Calculated properties

At the RPA on r²SCAN's orbitals level, one additional Cu atom in a low-density amorphous SiO2 network (+1 charge state, average over supercells) (remark: not checked against measurements; the glass is a bond-switching model; from 1 of 2 cells) shows a change from r2SCAN in the barrier to migrate 10 Å from its lowest site of 0.06 eV. According to RPA on r²SCAN's orbitals, amorphous SiOCN with 11% H and one added Na atom (+1 charge state, average over supercells) (remark: not checked against measurements; the glass is a bond-switching model; from 1 of 3 cells) has a change from r2SCAN in the barrier to migrate 10 Å from its lowest site of 0.01 eV.